Simulation summary

| Compound | Space group | Functional | Refractive index from the HSE06 hybrid functional | HSE06 birefringence | observed |
|---|---|---|---|---|---|
| caesium silver indium chloride double perovskite | - | HSE06, on the structure from r2SCAN, of the electrons alone, at long wavelengths | 1.793 | 0.000 | - |
| monoclinic TiCrLaCaO6 | Pc, No. 7 | HSE06, on the structure from r2SCAN+U, of the electrons alone, at long wavelengths | 2.225 | 0.009 | - |
| monoclinic SnTbO3Cl | C2/m, No. 12 | HSE06, on the structure from r2SCANh, of the electrons alone, at long wavelengths | 1.869 | 0.036 | - |
| SrSi6N8 | Imm2 | HSE06, on the structure from r2SCAN, of the electrons alone, at long wavelengths | 2.046 | 0.051 | - |
| Cu(IO3)2 | P21 | HSE06, on the structure from r2SCAN+U, of the electrons alone, at long wavelengths | 1.974 | 0.197 | refractive index = 1.94 (α, single crystal, at 589 nm, middle principal value) |
| monoclinic ZnAg2SiO4 | Pc, No. 7 | HSE06, on the structure from r2SCANh, of the electrons alone, at long wavelengths | 1.899 | 0.013 | - |
| ZnFe2Sb2O8(OH)2 | P21/c | HSE06, on the structure from r2SCAN+U, of the electrons alone, at long wavelengths | 1.967 | 0.045 | - |
| YSc3O6 | Ia-3 | HSE06, on the structure from r2SCANh, of the electrons alone, at long wavelengths | 1.963 | 0.000 | - |